Calculated properties

At the PBE0-D3(BJ) on r2SCAN+rVV10 geometries level, the reaction Si-CH3 + H2S → Si-SH + CH4 of one molecule with one Si-CH3 bond in hydrogenated amorphous silicon carbonitride (SiCN:H) with 39% H (modelled as Si36N22C28H54) (at one 1.86 Å bond picked as typical, with the attacked Si bonded to 2 N and 2 C, and the leaving C to 3 H and 1 Si at angles of 110°, 111° and 112° to the bond) (remark: not checked against measurements; the glass is a bond-switching model) shows an energy of the pre-reaction complex relative to the gas-phase molecule and the bare glass of -0.31 eV.